At the LDA level, LaAlPb (I4₁md) (remark: doubtful: it includes the strain energy of another functional's geometry) shows an E_form of -0.37 eV/atom.

At the LDA level, Sc₃YIn₂Ga₃N₉ (P31m) (remark: doubtful: it includes the strain energy of another functional's geometry) shows an E_form of -1.12 eV/atom.

According to PBE, Ti2NbN3 (P-3m1) has an E_form of -1.50 eV/atom.

At the PBE+U level, Rb₂TlVO₄ (P2₁/m) shows an E_form of -2.10 eV/atom.